Calculated properties

Crystal	Space group	Functional	Remark	ω_max(Γ) [cm^-1]
hcp palladium	P63/mmc	GFN1-xTB (tight binding)	without LO-TO splitting	181
Ca2SrPBi	P4/mmm	MACE-MPA-0 (machine-learned potential)	without LO-TO splitting	266